Relaxed structures from a DFT study of C on Si's site next to Mg on Si's site in SiC (P63mc)

They can include metastable forms and reference structures, such as a clean host or a free molecule. Learned potentials proposed many of the starting structures, and made any amorphous part.

A periodic cell (C81MgSi78, charge -2), relaxed in HSE06:
160
Lattice="-6.1558 10.6622 0 7.6948 -2.6655 -10.0772 -12.3116 -5.3311 0" pbc="T T T"
Si -6.158 -0.013 -10.073
Si -3.059 0.049 -10.072
Si -0.011 0.042 -10.068
C -1.542 2.657 -8.406
C -6.156 -5.325 -8.187
C -3.084 -5.333 -8.188
C -7.7 -2.667 -8.187
C -4.618 -2.662 -8.19
C -1.539 -2.667 -8.19
C 1.538 -2.662 -8.189
C 4.618 -2.662 -8.187
C -9.233 -0.002 -8.187
C -6.159 -0.004 -8.183
C -3.078 -0.002 -8.185
C 0.005 -0.001 -8.183
C 3.079 -0.002 -8.188
C -10.773 2.661 -8.19
C -7.691 2.665 -8.193
C -4.617 2.665 -8.188
C 1.536 2.665 -8.191
C -6.159 5.332 -8.192
C -0.004 5.331 -8.191
C -3.086 5.335 -8.017
Si -4.621 -6.223 -7.56
Si -6.155 -3.552 -7.554
Si -3.079 -3.553 -7.558
Si 0.007 -3.559 -7.562
Si -7.697 -0.889 -7.555
Si -4.615 -0.887 -7.553
Si -1.537 -0.89 -7.56
Si 1.539 -0.895 -7.559
Si 4.618 -0.894 -7.558
Si -9.232 1.778 -7.561
Si -6.147 1.782 -7.563
Si -3.061 1.795 -7.613
Si -0.026 1.789 -7.612
Si 3.07 1.773 -7.562
Si -7.687 4.446 -7.565
Si -1.565 4.434 -7.608
Si 1.528 4.445 -7.567
Si -0.009 7.103 -7.562
Si -4.603 4.455 -7.548
Si -3.078 7.089 -7.549
C -7.69 -6.214 -5.658
C -9.239 -3.556 -5.669
C -6.153 -3.551 -5.658
C -3.081 -3.553 -5.665
C -10.769 -0.888 -5.667
C -7.695 -0.89 -5.663
C -4.615 -0.891 -5.657
C -1.539 -0.895 -5.664
C 1.539 -0.885 -5.66
C -12.309 1.778 -5.656
C -9.233 1.778 -5.661
C -6.158 1.778 -5.666
C -3.064 1.79 -5.697
C -0.015 1.782 -5.694
C -10.775 4.441 -5.666
C -7.696 4.441 -5.67
C -1.52 4.418 -5.675
C -6.152 7.105 -5.662
C -4.642 4.436 -5.64
C -3.075 7.132 -5.641
Si -3.074 0.011 -5.052
Si 1.529 2.664 -5.054
Si -9.232 5.33 -5.05
Si -3.077 5.328 -5.074
Si -9.232 -5.331 -5.037
Si -6.15 -5.327 -5.025
Si -7.699 -2.669 -5.04
Si -4.615 -2.669 -5.002
Si -1.536 -2.677 -5.032
Si -9.232 -0.001 -5.038
Si -6.154 0.004 -5.039
Si -0.004 0.002 -5.048
Si -13.85 2.671 -5.03
Si -10.77 2.669 -5.028
Si -7.695 2.671 -5.032
Si -4.616 2.668 -5.045
Si -1.537 2.668 -5.042
Si -6.164 5.33 -5.025
Si -0.002 5.324 -5.046
Si -4.614 7.999 -5.032
C -10.781 -2.669 -3.16
C -7.704 -2.671 -3.167
C -6.157 0.011 -3.165
C -3.077 0.015 -3.173
C -0.003 -0.003 -3.152
C -4.615 2.663 -3.153
C -1.539 2.667 -3.151
C -9.223 5.325 -3.188
C -3.079 5.331 -3.161
C -7.693 7.978 -3.15
C -9.228 -5.331 -3.146
C -4.615 -2.678 -3.11
C -12.309 0.006 -3.149
C -9.234 0 -3.149
C -13.844 2.668 -3.142
C -10.76 2.678 -3.13
C -7.701 2.675 -3.138
C -12.299 5.333 -3.139
C -6.17 5.335 -3.129
C -4.618 7.998 -3.145
Si -10.773 -4.447 -2.52
Si -7.676 -4.439 -2.516
Si -12.314 -1.773 -2.521
Si -9.235 -1.782 -2.517
Si -6.176 -1.765 -2.5
Si -3.059 -1.761 -2.499
Si -13.856 0.888 -2.522
Si -10.767 0.899 -2.515
Si -7.693 0.896 -2.511
Si -4.616 0.884 -2.52
Si -1.543 0.891 -2.513
Si -15.387 3.553 -2.515
Si -12.308 3.559 -2.498
Si -9.227 3.597 -2.481
Si -6.154 3.553 -2.513
Si -3.08 3.555 -2.524
Si -7.734 6.201 -2.487
Si -4.624 6.218 -2.521
Si -6.164 8.873 -2.511
Si -10.724 6.173 -2.449
C -6.321 -1.676 -0.691
C -2.918 -1.672 -0.692
C -10.763 -4.452 -0.624
C -12.314 -1.756 -0.625
C -9.274 -1.782 -0.623
C -13.87 0.879 -0.624
C -10.76 0.921 -0.622
C -7.722 0.944 -0.621
C -4.616 0.89 -0.627
C -1.519 0.927 -0.62
C -12.331 3.521 -0.61
C -15.381 3.55 -0.621
C -6.148 3.552 -0.62
C -3.084 3.554 -0.626
C -10.575 5.92 -0.614
C -7.877 6.109 -0.561
C -13.796 6.221 -0.626
C -4.653 6.216 -0.624
C -6.145 8.847 -0.62
C -9.205 3.727 -0.547
Si -10.788 -2.667 -0.002
Si -13.846 -2.648 -0.002
Si -7.692 -2.641 -0.018
Si -12.309 0.02 -0.003
Si -9.233 0.004 -0.006
Si -6.178 0 -0.017
Si -3.058 -0.005 -0.015
Si -16.924 2.663 -0.001
Si -4.618 2.656 -0.003
Si -15.355 5.334 -0.006
Si -12.217 5.308 -0.006
C -9.243 5.285 -0.021
Si -6.218 5.323 0
Si -3.101 5.324 -0.002
Mg -10.764 7.959 -0.038
Si -7.742 7.976 -0.011
Si -6.161 10.644 -0.006

A periodic cell (C81MgSi78, charge -1, net moment 1 μB), relaxed in HSE06:
160
Lattice="-6.1558 10.6622 0 7.6948 -2.6655 -10.0772 -12.3116 -5.3311 0" pbc="T T T"
Si -6.138 0.044 -10.065
Si -3.085 0.047 -10.067
C -4.598 2.634 -10.074
Si -1.592 2.655 -10.074
Si 3.072 5.324 -10.071
Si -7.659 2.635 -10.041
C -4.614 2.658 -8.401
C -6.162 -5.333 -8.187
C -3.082 -5.33 -8.191
C -7.696 -2.662 -8.19
C -4.618 -2.666 -8.19
C -1.541 -2.665 -8.192
C 1.539 -2.667 -8.189
C 4.616 -2.67 -8.19
C -9.235 -0.002 -8.183
C -6.156 -0.001 -8.184
C -3.074 0 -8.186
C 0.002 -0.003 -8.189
C 3.077 0.004 -8.187
C -10.77 2.666 -8.191
C -7.699 2.666 -8.174
C -1.539 2.665 -8.191
C 1.535 2.664 -8.188
C -3.08 5.33 -8.191
C 0.002 5.33 -8.187
C -6.165 5.316 -8.031
Si -4.612 -6.216 -7.564
Si -6.157 -3.552 -7.56
Si -3.073 -3.557 -7.561
Si -0.001 -3.576 -7.554
Si -7.694 -0.889 -7.552
Si -4.613 -0.891 -7.559
Si -1.536 -0.896 -7.56
Si 1.54 -0.895 -7.558
Si 4.612 -0.893 -7.562
Si -9.235 1.778 -7.553
Si -6.137 1.79 -7.606
Si -3.096 1.786 -7.608
Si -0.005 1.772 -7.562
Si 3.078 1.778 -7.556
Si -4.634 4.433 -7.601
Si -1.546 4.445 -7.565
Si 1.536 4.441 -7.555
Si -3.084 7.103 -7.561
Si 0 7.109 -7.56
Si -7.688 4.456 -7.538
C -7.696 -6.221 -5.666
C -9.231 -3.551 -5.658
C -6.158 -3.553 -5.665
C -3.074 -3.557 -5.663
C -10.772 -0.89 -5.663
C -7.693 -0.89 -5.656
C -4.615 -0.895 -5.665
C -1.538 -0.887 -5.662
C 1.546 -0.884 -5.656
C -12.31 1.778 -5.661
C -9.236 1.778 -5.662
C -6.141 1.791 -5.697
C -3.092 1.781 -5.695
C -0.005 1.774 -5.67
C -10.772 4.441 -5.67
C -4.599 4.418 -5.675
C -1.534 4.443 -5.667
C -3.075 7.108 -5.657
C -7.718 4.436 -5.637
C -6.152 7.125 -5.647
Si -6.151 -5.333 -5.062
Si -6.15 0.011 -5.053
Si -1.547 2.664 -5.054
Si -6.154 5.326 -5.067
Si -9.226 -5.327 -5.033
Si -7.692 -2.668 -5.014
Si -4.611 -2.676 -5.035
Si -1.535 -2.665 -5.035
Si -9.234 0.004 -5.039
Si -3.08 0.002 -5.049
Si 0.002 0 -5.038
Si -13.847 2.667 -5.032
Si -10.774 2.67 -5.033
Si -7.693 2.667 -5.043
Si -4.613 2.667 -5.04
Si 1.533 2.663 -5.043
Si -9.241 5.331 -5.025
Si -3.078 5.324 -5.045
Si 0.001 5.33 -5.039
Si -4.615 7.999 -5.034
C -10.783 -2.671 -3.168
C -4.61 -2.685 -3.152
C -9.235 0.012 -3.165
C -6.153 0.014 -3.173
C -3.078 -0.003 -3.153
C -7.692 2.662 -3.152
C -4.616 2.666 -3.152
C -1.547 2.662 -3.161
C -12.295 5.325 -3.191
C -6.155 5.331 -3.159
C -9.214 -5.328 -3.131
C -7.691 -2.669 -3.106
C -12.311 0.001 -3.149
C 0.009 0.001 -3.146
C -13.837 2.678 -3.132
C -10.777 2.676 -3.139
C -9.246 5.334 -3.129
C -3.075 5.337 -3.15
C -7.692 7.997 -3.147
C -4.609 8 -3.144
Si -7.637 -4.473 -2.514
Si -10.758 -4.435 -2.517
Si -12.317 -1.781 -2.519
Si -9.266 -1.759 -2.505
Si -6.125 -1.757 -2.506
Si -3.08 -1.788 -2.514
Si -13.846 0.897 -2.517
Si -10.773 0.896 -2.514
Si -7.693 0.885 -2.521
Si -4.617 0.891 -2.516
Si -1.538 0.886 -2.521
Si -15.385 3.554 -2.508
Si -12.302 3.591 -2.494
Si -9.229 3.553 -2.514
Si -6.156 3.555 -2.523
Si -3.08 3.558 -2.521
Si -10.802 6.203 -2.49
Si -7.699 6.219 -2.521
Si -4.62 6.22 -2.522
Si -6.152 8.885 -2.517
C -9.412 -1.675 -0.696
C -5.997 -1.688 -0.695
C -10.724 -4.434 -0.622
C -12.357 -1.779 -0.624
C -13.841 0.925 -0.623
C -10.807 0.949 -0.623
C -7.695 0.887 -0.628
C -4.599 0.92 -0.622
C -1.531 0.881 -0.625
C -15.397 3.538 -0.614
C -9.227 3.552 -0.621
C -6.161 3.556 -0.626
C -3.083 3.574 -0.626
C -12.297 3.734 -0.557
C -13.628 5.85 -0.617
C -10.949 6.111 -0.559
C -7.729 6.217 -0.624
C -4.632 6.218 -0.624
C -9.22 8.847 -0.621
C -6.147 8.885 -0.621
Si -10.784 -2.634 -0.012
Mg -7.705 -2.639 -0.033
Si -15.389 0.019 -0.002
Si -12.315 0.007 -0.005
Si -9.26 0.01 -0.016
Si -6.137 -0.006 -0.014
Si -3.083 -0.018 -0.006
Si -7.694 2.656 -0.003
Si -4.615 2.681 -0.002
Si -1.559 2.666 -0.001
Si -18.445 5.334 -0.002
Si -6.177 5.327 -0.001
Si -10.808 7.977 -0.006
Si -7.689 7.994 0

A periodic cell (C81MgSi78, net moment 2 μB), relaxed in HSE06:
160
Lattice="-6.1558 10.6622 0 7.6948 -2.6655 -10.0772 -12.3116 -5.3311 0" pbc="T T T"
Si -4.615 -2.665 -10.075
Si -1.533 -2.661 -10.072
Si 7.687 -2.656 -10.074
Si -6.186 -0.022 -10.057
Si 1.573 2.666 -10.073
Si 4.616 2.654 -10.073
Si 0.02 5.343 -10.069
Si -3.051 -0.018 -10.044
C -6.158 -5.331 -8.187
C -3.079 -5.329 -8.187
C -7.693 -2.669 -8.183
C -4.615 -2.668 -8.185
C -1.534 -2.664 -8.186
C 1.537 -2.671 -8.196
C 4.616 -2.668 -8.193
C -9.231 0 -8.189
C -6.154 -0.006 -8.174
C -3.076 -0.007 -8.168
C -0.001 0 -8.192
C 3.074 -0.001 -8.194
C -10.773 2.668 -8.184
C -7.692 2.669 -8.183
C -1.548 2.674 -8.224
C 1.546 2.665 -8.188
C -6.16 5.324 -8.184
C -3.076 5.308 -8.231
C 0.006 5.333 -8.187
C -4.599 2.649 -8.086
Si -4.615 -6.216 -7.557
Si -6.152 -3.556 -7.553
Si -3.073 -3.555 -7.562
Si 0.002 -3.565 -7.561
Si -7.695 -0.889 -7.552
Si -1.535 -0.891 -7.551
Si 1.537 -0.893 -7.564
Si 4.61 -0.892 -7.568
Si -9.226 1.78 -7.56
Si -6.136 1.786 -7.555
Si -0.002 1.782 -7.572
Si 3.079 1.773 -7.555
Si -4.618 4.413 -7.567
Si -1.539 4.44 -7.572
Si 1.544 4.443 -7.557
Si -3.081 7.094 -7.581
Si 0.001 7.11 -7.559
Si -4.617 -0.9 -7.538
Si -3.088 1.783 -7.547
Si -7.7 4.443 -7.546
C -7.715 -6.232 -5.683
C -9.233 -3.559 -5.663
C -6.151 -3.562 -5.653
C -3.066 -3.548 -5.671
C -10.772 -0.888 -5.663
C -7.697 -0.892 -5.663
C -1.536 -0.89 -5.66
C 1.53 -0.895 -5.673
C -12.314 1.777 -5.666
C -9.236 1.777 -5.665
C 0 1.78 -5.673
C -4.623 4.447 -5.659
C -1.543 4.438 -5.672
C -10.777 4.45 -5.656
C -6.156 7.105 -5.665
C -3.085 7.093 -5.684
C -4.616 -0.917 -5.626
C -6.17 1.766 -5.644
C -3.063 1.763 -5.646
C -7.719 4.454 -5.629
Si -6.176 -5.343 -5.056
Si -10.771 2.667 -5.051
Si -4.619 2.659 -5.052
Si -1.553 7.985 -5.059
Si -7.693 -2.667 -5.042
Si -4.599 -2.713 -5.008
Si -1.527 -2.662 -5.042
Si -9.233 0.001 -5.042
Si -6.159 -0.011 -5.028
Si -3.074 -0.006 -5.032
Si -0.001 0.003 -5.044
Si 3.064 -0.007 -5.048
Si -7.703 2.668 -5.031
Si -1.538 2.662 -5.037
Si 1.541 2.665 -5.041
Si -6.158 5.331 -5.04
Si -3.086 5.323 -5.045
Si -0.003 5.329 -5.045
Si -9.263 5.367 -5.011
Si -4.617 7.991 -5.048
C -9.274 -5.344 -3.171
C -10.768 -2.663 -3.15
C -7.686 -2.664 -3.166
C -12.31 0.003 -3.152
C -9.231 0.004 -3.153
C -0.006 0.007 -3.155
C -13.883 2.632 -3.174
C -10.766 2.674 -3.165
C -4.625 2.657 -3.153
C -12.531 5.213 -3.212
C -6.16 5.33 -3.15
C -3.085 5.318 -3.155
C -4.615 7.992 -3.155
C -4.534 -2.837 -3.076
C -6.142 -0.039 -3.14
C -3.081 -0.006 -3.147
C -7.719 2.697 -3.14
C -1.537 2.668 -3.148
C -9.338 5.485 -3.077
C -7.667 8.011 -3.15
Si -12.335 3.497 -2.558
Si -10.785 -4.439 -2.514
Si -7.764 -4.425 -2.511
Si -12.307 -1.775 -2.517
Si -9.226 -1.772 -2.516
Si -6.133 -1.842 -2.497
Si -3.031 -1.765 -2.502
Si -13.861 0.87 -2.522
Si -10.767 0.893 -2.522
Si -7.696 0.888 -2.517
Si -4.62 0.881 -2.518
Si -1.539 0.892 -2.517
Si -3.085 3.545 -2.521
Si -15.395 3.552 -2.524
Si -9.272 3.609 -2.498
Si -6.159 3.555 -2.519
Si -4.613 6.218 -2.519
Si -7.657 6.253 -2.503
Si -6.138 8.898 -2.52
C -10.29 6.495 -2.375
C -10.445 6.404 -0.971
C -12.311 3.308 -0.705
C -14.002 6.305 -0.697
C -10.802 -4.441 -0.621
C -12.31 -1.77 -0.623
C -6.163 -1.78 -0.619
C -9.244 -1.749 -0.623
C -13.858 0.867 -0.625
C -10.766 0.884 -0.625
C -7.693 0.893 -0.625
C -4.619 0.888 -0.625
C -1.539 0.904 -0.624
C -3.081 3.549 -0.625
C -15.389 3.559 -0.625
C -9.232 3.555 -0.617
C -6.152 3.557 -0.625
C -7.632 6.231 -0.621
C -4.598 6.222 -0.625
C -9.195 8.93 -0.622
C -6.145 8.894 -0.625
Mg -12.223 5.415 -0.129
Si -13.847 -2.657 -0.001
Si -10.772 -2.664 -0.002
Si -7.719 -2.674 -0.004
Si -6.158 -0.001 -0.005
Si -3.068 0.026 0
Si -16.922 2.67 0
Si -7.686 2.665 -0.001
Si -4.619 2.663 -0.003
Si -9.173 5.336 -0.042
Si -15.394 5.353 -0.007
Si -10.746 8.045 -0.049

A periodic cell (C81MgSi78, charge +1, net moment 3 μB), relaxed in HSE06:
160
Lattice="-6.1558 10.6622 0 7.6948 -2.6655 -10.0772 -12.3116 -5.3311 0" pbc="T T T"
Si -3.08 -5.329 -10.074
Si -0.009 -5.298 -10.052
Si -4.614 -2.668 -10.074
Si -1.527 -2.659 -10.071
Si 7.687 -2.661 -10.071
Si 4.632 -2.635 -10.076
Si -9.229 -0.002 -10.073
Si -6.179 -0.03 -10.057
Si -3.052 -0.025 -10.052
Si -7.729 2.657 -10.056
Si 1.576 2.664 -10.073
Si 4.618 2.652 -10.072
Si 0.025 5.344 -10.07
C -6.157 -5.331 -8.185
C -3.08 -5.329 -8.185
C -7.693 -2.672 -8.182
C -4.615 -2.669 -8.185
C -1.535 -2.664 -8.186
C 1.538 -2.667 -8.194
C 4.618 -2.665 -8.193
C -9.232 -0.001 -8.185
C -6.157 -0.011 -8.172
C -3.077 -0.011 -8.174
C 0 0.001 -8.193
C 3.075 -0.001 -8.193
C -10.775 2.668 -8.182
C -7.703 2.667 -8.172
C -1.549 2.676 -8.232
C 1.546 2.665 -8.188
C -6.165 5.335 -8.174
C -3.074 5.313 -8.234
C 0.005 5.333 -8.187
C -4.625 2.658 -8.067
Si -4.618 -6.216 -7.552
Si -6.153 -3.558 -7.551
Si -3.075 -3.553 -7.56
Si 0.001 -3.549 -7.552
Si -1.532 -0.891 -7.552
Si 1.539 -0.89 -7.562
Si 4.611 -0.89 -7.565
Si -3.069 1.768 -7.566
Si 0.001 1.78 -7.574
Si 3.079 1.772 -7.554
Si -1.536 4.443 -7.573
Si 1.542 4.441 -7.555
Si -4.62 4.451 -7.567
Si -3.078 7.102 -7.579
Si -0.001 7.11 -7.556
Si -7.699 -0.896 -7.549
Si -4.619 -0.904 -7.537
Si -9.24 1.774 -7.55
Si -6.171 1.766 -7.548
Si -7.709 4.447 -7.537
C -7.713 -6.231 -5.676
C -9.233 -3.559 -5.661
C -3.065 -3.547 -5.67
C -10.773 -0.889 -5.662
C -7.697 -0.894 -5.658
C -1.537 -0.888 -5.662
C 1.531 -0.893 -5.67
C -12.313 1.778 -5.663
C -9.238 1.776 -5.659
C -3.075 1.771 -5.662
C -0.003 1.781 -5.676
C -4.623 4.443 -5.664
C -1.542 4.44 -5.676
C -6.154 7.109 -5.662
C -3.084 7.095 -5.683
C -6.151 -3.563 -5.649
C -4.617 -0.918 -5.627
C -6.169 1.767 -5.643
C -10.777 4.45 -5.65
C -7.719 4.455 -5.627
Si -6.173 -5.343 -5.053
Si -1.551 7.985 -5.055
Si -7.693 -2.67 -5.044
Si -4.597 -2.713 -5.009
Si -1.528 -2.659 -5.041
Si -9.235 -0.002 -5.039
Si -6.158 -0.016 -5.027
Si -3.077 -0.007 -5.039
Si -0.001 0.004 -5.045
Si 3.066 -0.007 -5.05
Si -10.774 2.667 -5.045
Si -7.708 2.67 -5.027
Si -4.622 2.66 -5.047
Si -1.538 2.666 -5.044
Si 1.539 2.666 -5.043
Si -6.161 5.334 -5.039
Si -3.081 5.325 -5.046
Si -0.002 5.33 -5.044
Si -9.264 5.37 -5.01
Si -4.615 7.993 -5.045
C -9.272 -5.344 -3.162
C -10.768 -2.663 -3.151
C -7.684 -2.666 -3.157
C -12.31 0.002 -3.152
C -9.23 0.002 -3.151
C -3.079 -0.001 -3.152
C -0.004 0.008 -3.155
C -13.88 2.633 -3.167
C -10.766 2.673 -3.158
C -4.624 2.658 -3.154
C -1.539 2.667 -3.154
C -12.517 5.21 -3.198
C -6.157 5.33 -3.152
C -3.085 5.317 -3.157
C -7.664 8.014 -3.15
C -4.613 7.992 -3.153
C -4.531 -2.835 -3.077
C -6.141 -0.038 -3.14
C -7.718 2.697 -3.14
C -9.336 5.488 -3.077
Si -10.788 -4.437 -2.518
Si -7.757 -4.43 -2.54
Si -12.308 -1.775 -2.52
Si -9.229 -1.772 -2.52
Si -6.127 -1.838 -2.497
Si -3.025 -1.76 -2.505
Si -13.86 0.867 -2.52
Si -10.766 0.889 -2.521
Si -7.695 0.888 -2.516
Si -4.617 0.882 -2.519
Si -1.537 0.894 -2.519
Si -15.394 3.547 -2.521
Si -12.332 3.489 -2.542
Si -3.083 3.545 -2.522
Si -9.27 3.608 -2.497
Si -6.158 3.556 -2.519
Si -4.611 6.218 -2.519
Si -7.653 6.256 -2.505
Si -6.135 8.899 -2.52
C -10.282 6.501 -2.38
C -10.436 6.412 -0.972
C -12.313 3.33 -0.683
C -14.042 6.327 -0.681
C -10.794 -4.438 -0.622
C -12.308 -1.773 -0.624
C -9.241 -1.762 -0.625
C -6.155 -1.778 -0.617
C -13.857 0.864 -0.624
C -10.762 0.875 -0.625
C -7.689 0.891 -0.625
C -4.614 0.889 -0.626
C -1.532 0.906 -0.626
C -3.078 3.548 -0.626
C -15.386 3.553 -0.62
C -9.232 3.554 -0.617
C -6.15 3.557 -0.625
C -7.625 6.233 -0.624
C -4.595 6.22 -0.624
C -9.187 8.936 -0.625
C -6.141 8.894 -0.624
Mg -12.171 5.41 -0.203
Si -10.732 8.054 -0.051
Si -13.846 -2.657 0.001
Si -6.152 0.008 -0.002
Si -7.683 2.665 -0.001
Si -4.616 2.664 -0.002
Si -9.161 5.336 -0.05

A periodic cell (C81MgSi78, net moment 2 μB), relaxed in HSE06:
160
Lattice="-6.1558 10.6622 0 7.6948 -2.6655 -10.0772 -12.3116 -5.3311 0" pbc="T T T"
Si -3.077 -5.331 -10.075
Si -1.53 -2.662 -10.073
Si 7.689 -2.664 -10.072
Si 4.632 -2.639 -10.076
Si -7.726 2.648 -10.057
Si 1.572 2.664 -10.074
Si 4.624 2.651 -10.075
Si 0.022 5.341 -10.069
Si -0.001 -5.3 -10.044
C -6.156 -5.331 -8.187
C -3.078 -5.328 -8.186
C -7.692 -2.669 -8.183
C -4.614 -2.667 -8.187
C -1.534 -2.662 -8.186
C 1.538 -2.667 -8.194
C 4.619 -2.665 -8.193
C -9.229 0 -8.188
C -6.149 -0.001 -8.183
C -3.084 0 -8.184
C -0.003 0.002 -8.194
C 3.074 0 -8.194
C -10.771 2.668 -8.184
C -7.696 2.669 -8.174
C -1.552 2.677 -8.228
C 1.545 2.666 -8.188
C -6.159 5.335 -8.168
C -3.074 5.315 -8.227
C 0.007 5.334 -8.187
C -4.618 2.687 -8.085
Si -4.616 -6.216 -7.554
Si -6.15 -3.554 -7.556
Si -3.075 -3.55 -7.562
Si 0.001 -3.55 -7.551
Si -7.686 -0.886 -7.56
Si -1.545 -0.882 -7.561
Si 1.535 -0.888 -7.564
Si 4.611 -0.89 -7.568
Si -9.231 1.775 -7.553
Si -6.135 1.787 -7.555
Si -3.1 1.79 -7.565
Si -0.006 1.783 -7.575
Si 3.08 1.775 -7.557
Si -1.539 4.443 -7.572
Si 1.545 4.443 -7.557
Si -3.078 7.099 -7.577
Si 0.002 7.11 -7.557
Si -4.617 -0.894 -7.545
Si -7.703 4.447 -7.539
Si -4.616 4.428 -7.549
C -7.713 -6.231 -5.682
C -9.232 -3.558 -5.663
C -6.149 -3.562 -5.655
C -3.065 -3.547 -5.671
C -10.771 -0.888 -5.663
C -7.694 -0.892 -5.665
C -1.539 -0.886 -5.665
C 1.53 -0.892 -5.672
C -12.312 1.778 -5.666
C -9.235 1.776 -5.663
C -3.07 1.77 -5.657
C -0.002 1.782 -5.675
C -10.775 4.45 -5.654
C -1.543 4.441 -5.673
C -6.156 7.111 -5.66
C -3.083 7.097 -5.683
C -4.616 -0.915 -5.629
C -6.17 1.768 -5.644
C -7.717 4.456 -5.626
C -4.622 4.458 -5.648
Si -6.174 -5.343 -5.056
Si -7.69 -2.666 -5.05
Si 3.066 -0.008 -5.054
Si -4.62 2.665 -5.052
Si -1.55 7.985 -5.053
Si -4.598 -2.71 -5.011
Si -1.529 -2.657 -5.042
Si -9.231 0 -5.042
Si -6.156 -0.01 -5.03
Si -3.077 -0.002 -5.039
Si -0.003 0.004 -5.048
Si -10.77 2.666 -5.043
Si -7.702 2.667 -5.029
Si -1.541 2.664 -5.042
Si 1.54 2.666 -5.045
Si -6.158 5.336 -5.033
Si -3.083 5.328 -5.039
Si -0.002 5.331 -5.042
Si -9.264 5.369 -5.009
Si -4.615 7.993 -5.046
C -9.274 -5.345 -3.17
C -10.767 -2.663 -3.152
C -7.682 -2.666 -3.164
C -12.308 0.003 -3.152
C -9.228 0 -3.153
C -0.005 0.007 -3.156
C -13.879 2.633 -3.174
C -10.764 2.671 -3.167
C -4.624 2.658 -3.153
C -1.537 2.668 -3.151
C -12.52 5.198 -3.212
C -3.082 5.319 -3.151
C -4.613 7.992 -3.154
C -4.534 -2.834 -3.077
C -6.14 -0.039 -3.14
C -3.079 -0.003 -3.15
C -7.718 2.697 -3.14
C -6.161 5.332 -3.147
C -9.338 5.488 -3.076
C -7.667 8.013 -3.15
Si -7.751 -4.437 -2.556
Si -10.786 -4.439 -2.522
Si -12.307 -1.773 -2.519
Si -9.224 -1.774 -2.522
Si -6.127 -1.839 -2.498
Si -3.029 -1.762 -2.503
Si -13.858 0.872 -2.514
Si -10.764 0.892 -2.517
Si -7.694 0.888 -2.517
Si -4.618 0.883 -2.519
Si -1.537 0.894 -2.52
Si -15.388 3.545 -2.523
Si -12.329 3.482 -2.512
Si -3.084 3.546 -2.521
Si -9.276 3.605 -2.497
Si -6.159 3.555 -2.518
Si -4.611 6.217 -2.517
Si -7.659 6.254 -2.502
Si -6.136 8.897 -2.52
C -10.29 6.499 -2.375
C -10.446 6.41 -0.971
C -12.311 3.378 -0.698
C -14.06 6.341 -0.703
C -10.792 -4.44 -0.625
C -12.306 -1.775 -0.624
C -9.234 -1.77 -0.625
C -6.153 -1.778 -0.617
C -13.861 0.86 -0.62
C -10.751 0.866 -0.624
C -7.688 0.889 -0.625
C -4.614 0.887 -0.625
C -1.531 0.903 -0.626
C -15.381 3.549 -0.625
C -9.237 3.549 -0.619
C -3.08 3.543 -0.625
C -6.152 3.555 -0.625
C -7.633 6.23 -0.621
C -4.597 6.218 -0.624
C -9.191 8.932 -0.622
C -6.141 8.891 -0.624
Mg -12.191 5.363 -0.129
Si -13.845 -2.658 -0.001
Si -12.306 0.001 -0.003
Si -6.152 0.007 -0.002
Si -13.83 2.648 -0.006
Si -10.789 2.649 -0.004
Si -16.916 2.663 0.001
Si -7.693 2.666 -0.004
Si -4.617 2.663 -0.004
Si -9.175 5.329 -0.047
Si -10.737 8.044 -0.044
